H–Si(100)(2×1) with one Si–H bond per dimer atom, surface Si atom (bonded to H and 2 Si, and to Sn of the adsorbate; 0.1 Å above the adsorbate-free surface's top heavy atom) beside reacted Sn(NMe2)4 (split into C6H18N3Sn (on Si) and C2H6N (on Si)), θ = 0.85 nm⁻² by PBEsol ΔSCF on r2SCAN+rVV10 geometries (remark: its lab check passed, but had no case like this; other products may be lower) -> core-level Si 2p3/2 binding energy (from the vacuum level of the adsorbate-free surface, calibrated to one measured line) 104.23 eV, core-level Si 2p3/2 binding-energy shift (relative to the substrate's own line) 0.24 eV
amorphous SiO2 with 4.1 F atoms/nm², surface Si atom (bonded to 3 O, and to O of the adsorbate; 3.3 Å below the adsorbate-free surface's top heavy atom) beside reacted acetone (inserted into a surface Si-O bond), θ = 0.69 nm⁻² by r2SCAN ΔSCF on r2SCAN+rVV10 geometries (remark: its lab check passed, but had no case like this; one small patch, and a learned potential made the glass; the surface is metastable, as it has a lower form; other products may be lower) -> core-level Si 2p3/2 binding energy (from the vacuum level of the adsorbate-free surface, calibrated to one measured line) 109.13 eV, core-level Si 2p3/2 binding-energy shift (relative to the substrate's own line) -0.38 eV, initial-state part of the Si 2p3/2 shift (relative to the substrate's own line) -0.30 eV, final-state (screening) part of the Si 2p3/2 shift (relative to the substrate's own line) -0.08 eV